Computed values

When the reaction O-H* + MoCl5 → O-MoCl4* + HCl at a full inhibitor layer of HCOOH (bound by HCOOH + OH* → CHO2* + H2O; 4.5 per nm²) on amorphous Al2O3 with 7.2 OH per nm² (1.11 nm² cell, gas at 10 Pa) is calculated with transition-state theory on optB88-vdW//r²SCAN+rVV10 (remark: not checked against measurements; an unconfirmed saddle; one patch of a glass that a learned potential made; other bonds change too; the slab has a lower form; with estimated vibrations), the Arrhenius activation energy of the surface reaction starting from the adsorbed state at 400 °C is 2.24 eV, the log k (base 10, k in s⁻¹) for the surface reaction from the adsorbed state at 400 °C is -3.6, the log10 of the rate constant of the reverse reaction in s⁻¹ at 400 °C is 6.8 and the log10 of the reactive uptake coefficient at 400 °C is -11.4.
When ScNiSn [Pnma] (r2SCAN structure, axes b < a < c) is calculated with r²SCAN+SOC, the Sharvin conductance per unit area through the (111) plane is 0.452 ×10¹⁵ S/m².